Simulation summary

FI3K4 (Pm-3m) / PET-OMAD-S (machine-learned potential) (remark: doubtful: the cell and its end members may not have kept one structure) / energy of mixing ΔE_mix (reference states: KI and KF, both in space group Fm-3m): 147.1 meV atom⁻¹